Calculated properties

tetragonal GaGeMn [P4/nmm], non-spin-polarized by AM05 => density of states within about 0.4 eV of the Fermi energy 0.997 states/eV per atom
orthorhombic As2FeRhSr [F222], chemically ordered, F222 by r2SCAN-L => density of states within about 0.4 eV of the Fermi energy 0.500 states/eV per atom
monoclinic Al6Co2NiRh3 [Pm] by OFR2 => density of states within about 0.4 eV of the Fermi energy 0.445 states/eV per atom
orthorhombic Fe5Ni4Si3 [Imm2], Imm2 configuration, 67% heteroatomic pairs by DFT-r2SCAN => density of states within about 0.4 eV of the Fermi energy 0.540 states/eV per atom, spin polarization ratio near the Fermi energy -33.52 %, largest local spin magnetic moment μ_spin 2.917 μ_B
tetragonal C2CaCoCr [I-4m2], 120° spiral spin structure by rVV10 => density of states within about 0.4 eV of the Fermi energy 0.726 states/eV per atom, E − E(FM start) 3.916 meV per Cr atom
tetragonal Ni9Sb2Zn [P4/mmm] by WC => density of states within about 0.4 eV of the Fermi energy 0.861 states/eV per atom, spin polarization ratio near the Fermi energy -3.46 %, largest local spin magnetic moment μ_spin 0.094 μ_B
tetragonal Ag2BaSe4Sn [I-42m] by MS1 => density of states within about 0.4 eV of the Fermi energy 0.034 states/eV per atom
hexagonal Te4Ti3 [P63/m] by rMS-RPBEl => density of states within about 0.4 eV of the Fermi energy 0.685 states/eV per atom
orthorhombic NiRu2 [Pnma] by DFT-r2SCAN => density of states within about 0.4 eV of the Fermi energy 1.141 states/eV per atom
orthorhombic Au2GaMn [Pmmm] by DFT-PBEsol => density of states within about 0.4 eV of the Fermi energy 0.498 states/eV per atom, largest local spin magnetic moment μ_spin 3.771 μ_B
tetragonal Ba3O7V2 [I4/mmm], alternating spin-up and spin-down (100) planes by DFT-r2SCAN => density of states within about 0.4 eV of the Fermi energy 0.321 states/eV per atom, largest local spin magnetic moment μ_spin 1.040 μ_B, ΔE with respect to the FM-initialized state 1.13 meV per V atom
orthorhombic CoGeHf [Pnma], under biaxial strain of -2.4% in the (001) plane by DFT-PBEsol (remark: doubtful: the average over energy may be far from the value at the Fermi level itself, and can even change the other way) => density of states within about 0.4 eV of the Fermi energy 0.701 states/eV per atom